Calculated properties

r²SCAN run on Al2 Fe3 V3 (R3m) finished: ε2 at 0.5 eV excluding the intraband (Drude) term = 3.4, ε2 at 0.75 eV excluding the intraband (Drude) term = 22, ε2 at 1 eV excluding the intraband (Drude) term = 34, ε2 at 1.25 eV excluding the intraband (Drude) term = 32, ε2 at 1.5 eV excluding the intraband (Drude) term = 38, ε2 at 2 eV excluding the intraband (Drude) term = 41